First-principles data

Q: What does EAM (force field) give for Co4NiCu5 [Cm] (+1.2% biaxial strain in the (100) plane)?
A: The strain energy E_s is 2.428 meV atom⁻¹ and the average in-plane normal stress (+ tensile, − compressive) is 2.721 GPa.

Q: What does SevenNet-l3i5 (machine-learned potential) give for trigonal BaSi2 (uniaxial strain ∥ [11-20]: +0.8%)?
A: The strain energy E_s is 0.199 meV atom⁻¹ and the tension-positive uniaxial stress is 0.301 GPa.

Q: What does hybrid DFT (HSE06) give for HfPRh [Pnma] (-1.5% equibiaxial strain in (001))?
A: The strain energy E_s is 8.808 meV atom⁻¹ and the average in-plane normal stress (+ tensile, − compressive) is -6.448 GPa.

Task: estimate the SCAN result for chalcopyrite AlCuSe2 (+1% uniaxial deformation along [001], cell otherwise fixed).
Answer: strain energy E_s 0.397 meV atom⁻¹ and tension-positive uniaxial stress 0.962 GPa